DFT results

Task: estimate the DSH result for SnMg$_2$SiN$_4$ [I$\bar{4}$2m, no. 121] (+1% [001] uniaxial strain).
Answer: calculated band gap E$_g$ 3.23 eV

Task: estimate the MACE-MPA-0 (machine-learned potential) result for Mn5Ga2C3 [R-3m].
Answer: cell volume per atom 10.4 Å3/atom

Task: estimate the r2SCAN-L result for ZrHf$_5$Sc$_2$N$_8$ [I4/mmm, no. 139] ((110) in-plane biaxial strain of -1%).
Answer: calculated band gap E$_g$ 0.00 eV

Q: What does PBE0 give for dimorphite (tetraarsenic trisulfide) (at 1.5 GPa)?
A: The calculated smallest valence-to-conduction band gap at the same k-point is 3.252 eV.

Task: estimate the hybrid DFT (HSE06) result for WMoZr$_6$N$_{12}$ [Cm, no. 8] (+1.5% [010] uniaxial strain).
Answer: calculated smallest valence-to-conduction band gap at the same k-point 2.764 eV

Q: What does DFT (r2SCAN) give for NiMn$_2$PdPt$_2$Co$_2$ [C2/m, no. 12]?
A: The density ρ is 11.98 g/cm³, the mean distance to the closest neighbouring atom is 2.652 Å, the lattice parameter a is 7.730 Å, the lattice constant b is 7.262 Å, the c is 5.459 Å and the lattice angle β of the conventional cell is 134.9 °.

Task: estimate the DFT-PBEsol result for Co$_4$RhTa [F$\bar{4}$3m, no. 216].
Answer: net magnetization 0.91 μB per atom

Q: What does hybrid DFT (HSE06) give for In$_4$Ga$_2$P$_5$As [P3m1, no. 156]?
A: The calculated smallest valence-to-conduction band gap at the same k-point is 0.941 eV.